When cleavage through a sheet of Cr on Mo sites in the (001) plane of MoSi2 in I4/mmm (C11b structure, 2.44 Cr per nm² or 1 per 4 primitive cells of the plane, neutral cell, cut between atomic planes 1.33 Å apart, with Si outermost on both sides) is calculated with r²SCAN+rVV10 on r²SCAN geometries (remark: not checked against measurements), the change in the work of rigid separation from the pure host value, per chromium atom is -0.12 eV, the rigid-block cohesive strength estimated at the separation of maximum traction in r2SCAN is 35.9 GPa and the peak traction change Δσ$_{max}$/σ$_{max}$,0 relative to the pure crystal (estimated at the r²SCAN peak opening) is -1.3 %.